DFT results

| compound | case | method | remark | energetically favoured defect charge q throughout the energy gap of 4H-SiC [e] |
|---|---|---|---|---|
| a regular O atom (as a self-trapping site) near the interface of SiO2 on the polar faces of 4H-SiC | 0.9 Å into the amorphous SiO2 from interface 1, the Si face, (0001), of 4H-SiC against SiO2, at a site bonded to 2 Si | TASK | one site in one model; shallow levels aren't counted | 0.00 |